formula, space group, system, theory, remark, result
Au2RbKO4, Amm2, -, PBEsol, doubtful, lattice parameter a 6.070 Å; lattice parameter b 4.510 Å; mean NN distance 2.199 Å
InCu3O2, R-3m, at 2.5 GPa, PBEsol, -, "near-Fermi-level density of states (DOS, window half-width ≈ 0.2 eV) 0.096 states/eV per atom"